r2SCAN+rVV10 run on MFM capacitor of tetragonal (P4mm) KNbO3 (001) with its Rh-terminated RhAl(001) top and bottom electrodes shorted, monodomain ferroelectric of 17 cation planes with KO terminations, CsCl-type RhAl epitaxially strained to it, atomically sharp interfaces, planes counted from the interface with negative bound polarization charge (remark: not checked against measurements; the electrode is strained by up to 5.6%) finished: out-of-plane component of the cation–anion relative polar displacement for cation layer 7 = 0.06 Å, out-of-plane component of the cation–anion relative polar displacement for cation layer 8 = 0.10 Å, out-of-plane component of the cation–anion relative polar displacement for cation layer 9 = 0.06 Å, out-of-plane component of the cation–anion relative polar displacement for cation layer 10 = 0.10 Å, out-of-plane component of the cation–anion relative polar displacement for cation layer 11 = 0.06 Å, out-of-plane component of the cation–anion relative polar displacement for cation layer 12 = 0.10 Å
transition-state theory on HSE06-D3(BJ)//r2SCAN+rVV10 run on NH2/NH-terminated amorphous Si3N4 (4.3 NH2/nm², 4.3 NH/nm²), reaction [C2F3O2]* + MoO2Cl2 → Cl* + [C2F3O2]MoO2Cl at a full inhibitor layer of CF3COOH (bound by CF3COOH + NH2* → C2O2F3* + NH3; 3.4 per nm²), 1.16 nm² slab cell, gas phase at 10 Pa (remark: not checked against measurements; its edge-sharing tetrahedra may be unusually reactive; one patch of a glass that a learned potential made; the slab has a lower form; with estimated vibrations) finished: common logarithm of the net per-site reaction rate in s⁻¹ at 250 °C, competition from other reactions ignored = -13.2, common logarithm of the net per-site reaction rate in s⁻¹ at 400 °C, competition from other reactions ignored = -10.4, common logarithm of the net per-site reaction rate in s⁻¹ at 550 °C, competition from other reactions ignored = -8.6
RPBE//rev-vdW-DF2 run on H atom transfer from adsorbed CHNH to the Al-terminated Al3Ti(110) surface, leaving CNH* (remark: not checked against measurements) finished: reaction energy relative to isolated adsorbed species, without coadsorbate interactions = 0.58 eV
DFT (r2SCAN) run on Ta-doped polar orthorhombic (Pca2_1) ZrO2 with Ta on 12.5% of the cation sites and compensating vacancies on 3.12% of the cation sites, no applied stress, one SQS realization with cell contents Zr27Ta4O64 (remark: not checked against measurements) finished: average high-frequency dielectric constant ε∞ = 5.09
DFT-PBEsol run on perovskite LaPdO3, r²SCAN meta-GGA geometry, axes labelled b, a, c from longest to shortest finished: Sharvin conductance per unit area through the (001) plane = 0.480 ×10¹⁵ S/m², Sharvin conductance per unit area through the (100) plane = 0.508 ×10¹⁵ S/m², Sharvin conductance per unit area through the (010) plane = 0.218 ×10¹⁵ S/m², Sharvin conductance per unit area through the (110) plane = 0.422 ×10¹⁵ S/m², Sharvin conductance per unit area through the (101) plane = 0.422 ×10¹⁵ S/m², Sharvin conductance per unit area through the (011) plane = 0.403 ×10¹⁵ S/m²
RPBE on r2SCAN geometries run on pristine (110) facet of GaAs, recoil ejection of As from the surface, kick 25° from the outward normal at a random open azimuth to the As atom, which has 3 As-Ga bonds to the surface and is outermost, 1.35 nm² cell at 0 K (remark: not checked against measurements) finished: energy cost of removing a neutral arsenic atom with all atomic positions fixed = 4.94 eV
RPBE//rev-vdW-DF2 run on CH3NH surface species on a NbSi2(10-12) slab with silicon termination (remark: the same calculation in rev-vdW-DF2 missed its lab check) finished: formation energy (gas-phase references: CH4, NH3, H2) = 0.37 eV
r2SCAN+rVV10 run on SiH4 adsorbed on TiN(111), with a full layer of O in the places of the next N, and H on one O in three, coverage 1.08 per nm², intact (remark: an idealized termination) finished: shortest nonbonded Si···O distance between adsorbate Si and surface O = 2.93 Å, maximum adsorption-induced Si–H bond length change = 0.005 Å